[transition-state theory on r2SCAN+rVV10 (no better than guessing on published processes)] clean ruthenium (0001) versus OH-terminated amorphous HfO₂ (6.7 OH/nm²), initial uptake of (cyclopentadienyl)tris(dimethylamido)hafnium after the inhibitor N,N-dimethylaniline (100 Pa; a full layer wherever it stays), precursor supplied at 10 Pa (remark: this method missed its lab check on sticking probabilities; first steps on ideal surfaces, not a film's selectivity; one patch of a glass that a learned potential made; this approach missed its lab check on selectivity; uptake on Ru(0001) may be too high): log10 of the uptake rate ratio of Ru(0001) to HfO₂ at 150 °C = -16.5, log10 of the uptake rate ratio of Ru(0001) to HfO₂ at 250 °C = -15.4, log10 of the uptake rate ratio of Ru(0001) to HfO₂ at 350 °C = -14.7